Calculated properties

Q: What does BEEF-vdW give for the (010) surface of LiAg3Ru2O6 (C2/m) (13.3 Å film) (remark: doubtful: it includes the strain energy of another functional's geometry)?
A: The γ_surf is 1.08 J/m^2.

Task: estimate the DFT (PBEsol) result for the (101) surface of Cr2Rh3Zn (P4/mmm) (5.7 Å film).
Answer: γ_surf 2.43 J/m^2

Task: estimate the HISS result for Zr2TiIr2In3 (010) (Amm2, orthorhombic) (6.4 Å thick film) (remark: doubtful: it includes the strain energy of another functional's geometry).
Answer: γ_surf 2.17 J/m^2

Task: estimate the DFT (PBEsol) result for FePd8 (110) (I4/mmm, tetragonal) (11.6 Å thick film).
Answer: γ_surf 1.86 J/m^2

Task: estimate the PET-OMat-S (machine-learned potential) result for the (100) surface of SrAg4Ge2 (Cmmm) (6.6 Å film).
Answer: γ_surf 0.80 J/m^2

Q: What does hybrid DFT (HSE06) give for TaRh4Al5 (110) (P4/mmm, tetragonal) (6.2 Å thick film) (remark: doubtful: it includes the strain energy of another functional's geometry)?
A: The γ_surf is 2.18 J/m^2.

Task: estimate the hybrid DFT (HSE06) result for HfIr2In (100) (I4/mmm, tetragonal) (8.6 Å thick film) (remark: doubtful: it includes the strain energy of another functional's geometry).
Answer: γ_surf 2.25 J/m^2

Q: What does SevenNet-0 (machine-learned potential) give for Zr4SnPN2 (11-20) (P-6m2, hexagonal) (8.3 Å thick film)?
A: The γ_surf is 1.37 J/m^2.

Task: estimate the SevenNet-l3i5 (machine-learned potential) result for Ta4CoSi (101) (P4/mcc, tetragonal) (3.9 Å thick film).
Answer: γ_surf 2.17 J/m^2

Task: estimate the PET-MAD-S 1.6 (machine-learned potential) result for Ga2BAs2Sb (100) (Imm2, orthorhombic) (5.8 Å thick film).
Answer: γ_surf 0.76 J/m^2

Q: What does HSEsol+SOC give for the (100) surface of NbAu (Cmme) (7.2 Å film) (remark: doubtful: it includes the strain energy of another functional's geometry)?
A: The γ_surf is 2.11 J/m^2.

Q: What does DFT (PBEsol) give for In2ZrF6 (010) (C2/m, monoclinic) (7.7 Å thick film)?
A: The γ_surf is 0.11 J/m^2.

Task: estimate the DFT (PBEsol) result for the (010) surface of MgCdSSe (Pm) (6.2 Å film).
Answer: γ_surf 0.50 J/m^2

Task: estimate the PBEsol+SOC result for Fe2CoNi3 (11-20) (P-3m1, trigonal) (3.7 Å thick film).
Answer: γ_surf 2.64 J/m^2

Task: estimate the hybrid DFT (HSE06) result for the (11-20) surface of Pb3Sn2S2Se3 (R3m) (6.3 Å film) (remark: doubtful: the cells may differ in a second way, such as a distortion that only some of them made, so their differences needn't come from the stated change).
Answer: γ_surf 0.37 J/m^2

Task: estimate the DFT-LDA result for RbMgBi (100) (P4/nmm, tetragonal) (12.4 Å thick film) (remark: doubtful: it includes the strain energy of another functional's geometry).
Answer: γ_surf 0.46 J/m^2